Calculated properties

Compound & Symmetry & Case & Functional & Remark & Result \\
\hline
Al & - & - & r2SCAN & - & formation energy from the elements 0.00 eV/atom \\
ScSb$_{3}$Te$_{6}$ & R$\bar{3}$m & - & HSE06 & - & calculated smallest direct band-gap energy E$_{g}$,dir 1.10 eV \\
CrSBr & F$\bar{4}$3m & - & r2SCAN & - & shear modulus 22 GPa; Young's modulus E 55 GPa \\
SnSe$_{2}$ & Pa$\bar{3}$ & - & r2SCAN & - & incompressibility 64 GPa \\
sulvanite-type Cu$_{3}$TaSe$_{4}$ & - & - & r2SCAN & - & shear modulus 24 GPa; Young's modulus E 60 GPa \\
MgZnTeSe & Pca2$_{1}$ & temperature: 900, bands: hse06, carriers: electrons, doping: 19 & strained cells' stresses (r²SCAN) & - & AMSET input longitudinal modulus 76 GPa \\
TaNbSe3 & P21/m & - & r²SCAN+rVV10 & - & transport spin polarization (negative if minority spins dominate) 0.00 %; root mean square Fermi velocity 3.11 10⁵ m/s; lowest Drude plasma frequency in any crystal direction 1.45 eV; ρ$_{0λ}$ 43.0 10⁻¹⁶ Ω m²; ρ$_{0λ}$ along the optimal transport axis 28.7 10⁻¹⁶ Ω m²; worst-axis ρλ product 72.3 10⁻¹⁶ Ω m² \\
BeZnSn$_{2}$As$_{4}$ & I$\bar{4}$ & - & HSE06 & - & calculated VBM–CBM gap 1.15 eV \\
Tl$_{3}$TaO$_{4}$ & Imm2 & - & r2SCAN & without LO-TO splitting & maximum zone-center phonon frequency (no LO-TO splitting) 846 cm-1 \\
Ba$_{4}$N$_{2}$Cl$_{5}$ & Immm & - & r2SCAN & - & offset of the first spectral maximum above the first inflection 0.4 eV \\
Nb2CP & P63/mmc & - & r2SCAN & - & ρ$_{ph}$(300 K) along the best-conducting direction (r2SCAN, SOC-corrected where applicable) 16.51 μΩ-cm \\
Sc2TeO6 & P321 & (01-11) surface & r2SCAN & - & surface energy σ 1.38 J m⁻² \\